Simulation summary

r2SCAN+rVV10 run on freestanding (100)-oriented tetragonal Hf₀.₅Zr₀.₅O₂ (P42/nmc) thin film with a thickness of 8 cation layers, cations ordered in alternating Hf and Zr planes, 1 HCl added to each face of the 37 Å² surface cell, Miller indices for a 3.6 × 3.6 × 5.2 Å cell (remark: not checked against measurements) finished: relative change in interlayer spacing from the bulk value for cation layers 1 and 2 (layer 1 at the surface, mean of the two faces) = -18.9 %, relative change in interlayer spacing from the bulk value for cation layers 2 and 3 (layer 1 at the surface, mean of the two faces) = 13.8 %, relative change in interlayer spacing from the bulk value for cation layers 3 and 4 (layer 1 at the surface, mean of the two faces) = -8.1 %, relative change in interlayer spacing from the bulk value for cation layers 4 and 5 (layer 1 at the surface, mean of the two faces) = 7.6 %
r2SCAN+rVV10 run on SiMe3(NHSiMe3) adsorbed on bare bixbyite Y2O3(111), coverage 0.52 per nm², intact finished: net charge of the adsorbed species by Bader partitioning = -0.07 e, VL shift upon adsorption = -0.47 eV
DFT-HSE06 run on α-quartz O₂Si, S–P complex (SO–PSi), charge 0, spin 1/2, about C1 symmetry, nucleus: Si with 3 O at 1.61 to 1.62 Å and 1 S at 2.06 Å, 3.32 Å from the atom with the most spin (remark: this charge is never the stable one; the isotropic part lacks core polarization) finished: Si-29 contact hyperfine constant = -9.93 MHz, A_dip(²⁹Si) (A∥ = A_iso + 2A_dip) = -1.70 MHz
RPBE run on Mg on an interfacial Si site (coincidence interface, Si-terminated CoSi₂(111) / β-Si₃N₄(0001)), solute coverage 1 atom per 0.49 nm², 4:1 coincidence cell, 0° rotation, Si₃N₄ strained -1.2% and -1.2% (remark: the same calculation in r2SCAN missed its lab check; an idealized interface, with no sites tried inside the Si3N4; depends on the coverage, as the cell is narrow; the fracture surfaces are metastable; includes a transfer of charge that parted faces wouldn't have) finished: Δ(2γ_int) per solute atom in the Rice-Wang model, solute on the Si₃N₄ fracture surface (negative = embrittling) = -0.83 eV
DFT-r2SCAN run on AlN in P6₃mc, ordered substitutional alloy with Te occupying 1/8 of the N sites, hexagonal wurtzite, P3m1-symmetric Al₈N₇Te cell with no net charge, stretched along [0001], free of lateral and shear stress (remark: the structure may change to another form before the highest stress) finished: volume change at 9.4% tensile strain = 6.7 %, volume change at 10% tensile strain = 8.2 %, volume change at 12.5% tensile strain = 10.0 %, volume change at 15% tensile strain = 11.9 %, volume change at 17.5% tensile strain = 13.9 %, volume change at 19% tensile strain = 15.2 %
RPBE on rescaled r2SCAN geometries run on Al₂Pt in Fm3̄m, freestanding 0.56-nm-diameter nanowire oriented along the [110] direction, wire stoichiometry Al₄Pt₂, 6 atoms in the 1D unit cell (remark: partly reconstructed from the ideal cut) finished: Fermi-level DOS per atom = 0.803 states/(eV atom)
r2SCAN+rVV10 run on bare Mo(110) surface, band of the rock of CH3 bonded to Ga (the lower in wavenumber of 2 such; one mode per cell) at the reacting site after the step GaMe3 → GaMe2* + Me*, lateral cell size 1.1 nm² (remark: not checked against measurements; the product may have lower forms) finished: IR band intensity per simulation cell (electric field along the surface normal) = 0.0 km/mol
PBE0-D3(BJ) on r2SCAN+rVV10 geometries run on amorphous GeS2, reaction S-S + CH3OH → S-OCH3 + H-S of one molecule with one S-S bond, at one 2.05 Å bond picked as typical, with the attacked S bonded to 1 S and 1 Ge, and the leaving S to 1 S and 1 Ge at an angle of 93° to the bond (remark: a learned potential made the glass) finished: computed zone-center band gap of the bare supercell before adding the molecule = 3.00 eV, computed HOMO–LUMO gap of the reactant-complex cell at Γ = 2.98 eV, computed E_g (supercell, Γ, product state) = 3.12 eV